Computed values

At the HSE level, Zn₃Mg₂TeS₄ (space group R3m) shows a computed band gap of 1.47 eV.

At the HSE level, ScIrTe4 (space group P2/m) shows a computed band gap of 0.00 eV.

At the HSEsol level, Al₄SiCN₄ (space group R3m) shows a computed band gap of 4.43 eV.

According to r²SCAN, Mn4Pd9In3 (space group I4/mmm) has a computed band gap of 0.00 eV.

According to HSE, Mg₂Dy₁₅I₁₆Cl₃₁ (space group P1) (remark: 4f levels left out) has a computed band gap of 2.64 eV.

According to HSE, marcasite lithium superoxide (space group Pnnm) has a computed band gap of 2.22 eV.

According to HSE, germanium(II) sulfide (space group P4₂/n) has a computed band gap of 1.60 eV. As measured, GeS (Pnma) has a band gap of 1.77 eV (298 K).

At the HSE level, MoBa₂O₅ (space group Pnma) shows a computed band gap of 3.49 eV.

At the HSE level, C₈P₄N₁₂S₈ (space group P1̄) shows a computed band gap of 4.37 eV.

At the HSE level, VGd₄O₄Se₃ (space group P2/m) shows a computed band gap of 2.16 eV.

According to HSE, Al₃SbTe₃ (space group R3m) has a computed band gap of 1.40 eV.

According to r²SCAN, MnLi₅N₂ (space group Pmmm) has a computed band gap of 0.00 eV.

According to HSE, anti-bixbyite trimagnesium diphosphide has a computed band gap of 2.24 eV. As measured, it has a band gap of 1.6 eV (approximate value).

According to HSE, KScTe2 (space group P63/mmc) has a computed band gap of 1.63 eV.

At the HSE level, Bi4W3O15 (space group Ima2) shows a computed band gap of 3.27 eV.

At the r2SCAN+rVV10 level, NbCrCoNiO₆ (space group R3̄) shows a computed band gap of 1.31 eV.